Simulation summary

crystal	space group	theory	calculated band gap Eg [eV]
Zr2GeP3	P-4m2	rSCAN	0.0